Calculated properties

crystal, space group, case, method, remark, result
monoclinic potassium ruthenium bromide (K2RuBr6), #12, "(001) face, 11.8 Å film", PBEsol+DMFT, -, maximum long-time d-shell magnetic moment in the paramagnetic phase 1.755 μ_B; max. instantaneous d moment 2.146 μ_B
tetragonal manganese gallium germanide (MnGaGe), #139, "(001) face, 23.0 Å film", PBEsol+DMFT, -, maximum long-time d-shell magnetic moment in the paramagnetic phase 2.166 μ_B; max. instantaneous d moment 2.738 μ_B
triclinic CrPSe4, #2, -, PBEsol+DMFT, -, maximum long-time d-shell magnetic moment in the paramagnetic phase 3.261 μ_B; max. instantaneous d moment 3.457 μ_B
tetragonal CaCo2Si2N(100), #139, 3.7 Å film, PBEsol+DMFT, -, maximum long-time d-shell magnetic moment in the paramagnetic phase 0.436 μ_B; max. instantaneous d moment 1.422 μ_B; quasiparticle mass renormalisation 1.794
cubic Rh-Pt compound Rh3Pt, #221, "gold substitutional on rhodium (Au(Rh)), 1 in 24", PBEsol+DMFT, -, maximum long-time d-shell magnetic moment in the paramagnetic phase 0.199 μ_B; max. instantaneous d moment 1.320 μ_B
trigonal strontium ruthenium aluminum oxide (SrRuAlO6), #149, -, PBEsol+DMFT, -, maximum long-time d-shell magnetic moment in the paramagnetic phase 0.583 μ_B; max. instantaneous d moment 1.766 μ_B
3R-GaSe, -, "molybdenum substitutional on selenium (Mo(Se)) (site 2 of 2), 1 in 14", PBEsol+DMFT, -, maximum long-time d-shell magnetic moment in the paramagnetic phase 2.838 μ_B; max. instantaneous d moment 3.130 μ_B
cubic nickel antimonide (Ni3Sb), #221, -, PBEsol+DMFT, -, maximum long-time d-shell magnetic moment in the paramagnetic phase 0.090 μ_B; max. instantaneous d moment 0.981 μ_B; quasiparticle mass renormalisation 1.481
monoclinic Fe-Co-Pt-Ni compound FeCoPt6Ni6, #8, -, PBEsol+DMFT, -, maximum long-time d-shell magnetic moment in the paramagnetic phase 2.758 μ_B; max. instantaneous d moment 2.937 μ_B
MgAl2O4 spinel, -, "copper substitutional on magnesium (Cu(Mg)), 25% Cu", PBEsol+DMFT, -, maximum long-time d-shell magnetic moment in the paramagnetic phase 0.944 μ_B; max. instantaneous d moment 0.974 μ_B
orthorhombic scandium iron cobalt antimonide (ScFeCo2Sb2), #31, "ruthenium substitutional on iron (Ru(Fe)), 1 in 4", PBEsol+DMFT, -, maximum long-time d-shell magnetic moment in the paramagnetic phase 2.584 μ_B; max. instantaneous d moment 2.783 μ_B
Cu6InO8Cl, Fm-3m, "neutral B interstitial, 32-atom cell", PBEsol+DMFT, -, maximum long-time d-shell magnetic moment in the paramagnetic phase 0.853 μ_B; max. instantaneous d moment 0.945 μ_B
MgScHfFe, P4mm, "(110) surface, 10.8 Å film", PBEsol+DMFT, -, maximum long-time d-shell magnetic moment in the paramagnetic phase 0.223 μ_B; max. instantaneous d moment 1.740 μ_B; quasiparticle mass renormalisation 1.136
Mn3SnC, Pm-3m, -, PBEsol+DMFT, -, maximum long-time d-shell magnetic moment in the paramagnetic phase 2.923 μ_B; max. instantaneous d moment 3.238 μ_B
tetragonal copper manganese telluride (Cu4MnTe4), #121, "(001) face, 11.8 Å film", PBEsol+DMFT, -, maximum long-time d-shell magnetic moment in the paramagnetic phase 3.731 μ_B; max. instantaneous d moment 3.858 μ_B
tetragonal V-Mn-Al compound V2Mn3Al, #123, -, PBEsol+DMFT, -, maximum long-time d-shell magnetic moment in the paramagnetic phase 0.561 μ_B; max. instantaneous d moment 1.984 μ_B
cubic magnesium vanadium oxide (Mg3VO4), #221, "neutral oxygen vacancy (Vac(O)) (next to 6 Mg), 32-atom cell", PBEsol+DMFT, -, maximum long-time d-shell magnetic moment in the paramagnetic phase 2.912 μ_B; max. instantaneous d moment 2.989 μ_B
hexagonal Ta3V2CN4, #187, "neutral carbon-on-nitrogen antisite (C(N)) (next to 6 Ta), 40-atom cell", PBEsol+DMFT, -, maximum long-time d-shell magnetic moment in the paramagnetic phase 0.237 μ_B; max. instantaneous d moment 1.728 μ_B
orthorhombic lead oxide (Pb3O4), #55, "iron substitutional on lead (Fe(Pb)) (site 2 of 2), 1 in 12", PBEsol+DMFT, -, maximum long-time d-shell magnetic moment in the paramagnetic phase 3.820 μ_B; max. instantaneous d moment 3.852 μ_B
monoclinic iron bismuth hafnium oxide (FeBi2HfO6), #14, "(010) face, 12.0 Å film", PBEsol+DMFT, -, maximum long-time d-shell magnetic moment in the paramagnetic phase 3.845 μ_B; max. instantaneous d moment 3.874 μ_B
ε-Fe5Al8, -, "zinc substitutional on aluminum (Zn(Al)) (11-fold site), 1 in 16", PBEsol+DMFT, -, maximum long-time d-shell magnetic moment in the paramagnetic phase 1.455 μ_B; max. instantaneous d moment 2.122 μ_B
tetragonal Fe-Al compound FeAl2, #123, "zinc substitutional on iron (Zn(Fe)), 1 in 8", PBEsol+DMFT, -, maximum long-time d-shell magnetic moment in the paramagnetic phase 0.615 μ_B; max. instantaneous d moment 1.736 μ_B
rhombohedral cobalt tin selenide (Co3Sn2Se2), #166, -, PBEsol+DMFT, -, maximum long-time d-shell magnetic moment in the paramagnetic phase 0.236 μ_B; max. instantaneous d moment 1.391 μ_B
L21 Co2MnGa, -, "indium substitutional on manganese (In(Mn)), 1 in 8", PBEsol+DMFT, -, maximum long-time d-shell magnetic moment in the paramagnetic phase 3.348 μ_B; max. instantaneous d moment 3.549 μ_B
monoclinic strontium chromium fluoride (SrCrF5), #15, -, PBEsol+DMFT, -, maximum long-time d-shell magnetic moment in the paramagnetic phase 2.931 μ_B; max. instantaneous d moment 3.012 μ_B
La2Mn5B4, Fmmm, -, PBEsol+DMFT, -, maximum long-time d-shell magnetic moment in the paramagnetic phase 2.535 μ_B; max. instantaneous d moment 2.950 μ_B
tetragonal Ta-V-W compound Ta3VW4(110), #123, 6.7 Å film, PBEsol+DMFT, -, maximum long-time d-shell magnetic moment in the paramagnetic phase 0.327 μ_B; max. instantaneous d moment 1.879 μ_B; quasiparticle mass renormalisation 1.060
tetragonal Fe-Pd-Ni compound Fe4Pd4Ni(001), #139, 3.6 Å film, PBEsol+DMFT, -, maximum long-time d-shell magnetic moment in the paramagnetic phase 2.881 μ_B; max. instantaneous d moment 2.982 μ_B
monoclinic Mg-La-Co compound Mg3La2Co2, #12, -, PBEsol+DMFT, -, maximum long-time d-shell magnetic moment in the paramagnetic phase 0.361 μ_B; max. instantaneous d moment 1.469 μ_B; quasiparticle mass renormalisation 1.387
hexagonal cesium manganese bromide (CsMnBr3), #194, -, PBEsol+DMFT, not the ground state, maximum long-time d-shell magnetic moment in the paramagnetic phase 4.866 μ_B; max. instantaneous d moment 4.880 μ_B
cubic titanium fluoride (TiF3), #221, -, PBEsol+DMFT, -, maximum long-time d-shell magnetic moment in the paramagnetic phase 0.973 μ_B; max. instantaneous d moment 1.210 μ_B
rhombohedral calcium niobium oxide (CaNbO3), #161, "(11-20) face, 5.6 Å film", PBEsol+DMFT, -, maximum long-time d-shell magnetic moment in the paramagnetic phase 0.680 μ_B; max. instantaneous d moment 1.516 μ_B